Calculated properties

adsorbed Cu monomer on Ir(111) stretched biaxially by 1.5% by r²SCAN+rVV10 (remark: the program warned about an electronic state) -> shortest interatomic distance to Ir at the equilibrium adsorption site (lowest in energy) 2.49 angstrom, zad − z_top(clean) at the lowest-energy site 1.90 angstrom, q_Bader at the most stable adsorption site 0.28 e, Hirshfeld spin moment (absolute value) of the adsorbed atom at its global-minimum adsorption site 0.00 μB, relative energy of the hcp site with respect to the fcc site 0.020 eV